DFT results

CF4 adsorbate on a clean CoSi2(111) substrate ending in a Si/Co/Si trilayer, molecular adsorbate, areal density 0.91 nm⁻² / r²SCAN+rVV10 / deformation energy of the surface 0.00 eV / deformation energy of the adsorbate 0.00 eV / interaction energy of the deformed adsorbate and surface -0.18 eV / nonlocal dispersion term of the adsorption energy -0.14 eV / zero-point energy change on adsorption 0.01 eV / highest harmonic wavenumber of the adsorbate 1240 cm-1
adsorbed HBr on a fluorinated monoclinic ZrO2 (-111) surface carrying 18.0 F atoms per nm², molecular adsorbate, areal density 0.75 nm⁻² / r²SCAN+rVV10 (remark: the surface is metastable, as it has a lower form) / deformation energy of the surface 0.11 eV / deformation energy of the adsorbate 0.00 eV / interaction energy of the deformed adsorbate and surface -0.49 eV / nonlocal dispersion term of the adsorption energy -0.19 eV / zero-point energy change on adsorption 0.05 eV / highest harmonic wavenumber of the adsorbate 2599 cm-1
adsorbed MoO2Cl2 on clean TiN(100), molecular adsorbate, areal density 0.86 nm⁻² / r²SCAN+rVV10 / deformation energy of the surface 1.86 eV / deformation energy of the adsorbate 5.36 eV / interaction energy of the deformed adsorbate and surface -12.09 eV / nonlocal dispersion term of the adsorption energy -0.60 eV / zero-point energy change on adsorption 0.02 eV / highest harmonic wavenumber of the adsorbate 729 cm-1
EtOH adsorbed on bare wurtzite ZnO(10-10), coverage 0.75 per nm², intact / r²SCAN+rVV10 / deformation energy of the surface 0.27 eV / deformation energy of the adsorbate 0.14 eV / interaction energy of the deformed adsorbate and surface -1.98 eV / nonlocal dispersion term of the adsorption energy -0.26 eV
2-butyne adsorbed on α-cristobalite SiO2(101) with 4.9 single silanols per nm², molecular adsorbate, areal density 0.61 nm⁻² / r²SCAN+rVV10 / deformation energy of the surface 0.10 eV / deformation energy of the adsorbate 0.00 eV / interaction energy of the deformed adsorbate and surface -0.68 eV / nonlocal dispersion term of the adsorption energy -0.21 eV
adsorption system of PH3 on hydroxylated HfO2(001) (monoclinic phase), 7.6 bridging OH nm^-2, molecular adsorbate, areal density 0.95 nm⁻² / r²SCAN+rVV10 / deformation energy of the surface 0.14 eV / deformation energy of the adsorbate 0.03 eV / interaction energy of the deformed adsorbate and surface -0.73 eV / nonlocal dispersion term of the adsorption energy -0.21 eV / zero-point energy change on adsorption 0.07 eV / highest harmonic wavenumber of the adsorbate 2455 cm-1
[AlMe2Cl]2 adsorbed on hydroxylated α-Al2O3(0001), with 15.3 bridging OH per nm², molecular adsorbate, areal density 0.73 nm⁻² / r²SCAN+rVV10 (remark: partly dissociated, with a bond stretched by over 18%) / deformation energy of the surface 1.14 eV / deformation energy of the adsorbate 3.66 eV / interaction energy of the deformed adsorbate and surface -6.38 eV / nonlocal dispersion term of the adsorption energy -0.62 eV
HNEtMe adsorbed on bare RuAl(110), coverage 1.00 per nm², intact / r²SCAN+rVV10 / deformation energy of the surface 0.09 eV / deformation energy of the adsorbate 0.10 eV / interaction energy of the deformed adsorbate and surface -1.68 eV / nonlocal dispersion term of the adsorption energy -0.41 eV